DFT results

8-formula-unit perovskite BaTiO3 supercell with 1 K for Ba and 1 Ta for Ti, single SQS, relaxed to zero stress by DFT-PBEsol (remark: not checked against measurements) => energy with respect to 0.875 BaTiO3 + 0.125 KTaO3 in their perovskite phases 23.5 meV per formula unit